[mBEEF] Rb2TeCl6 (I4/m): me* = 0.81 m_0
[LDA] SrSn2Te3 (P-3m1): me* = 0.16 m_0